{"compound": "Zn4Sn2SeS3Cl8", "space_group": "Pm", "method": "r²SCAN+rVV10", "E_form [eV atom⁻¹]": -1.09}
{"compound": "BaSrPH", "space_group": "C2/m, no. 12", "method": "r²SCAN+rVV10", "ρ [g cm⁻³]": 4.03, "E_coh per atom [eV atom⁻¹]": 3.58}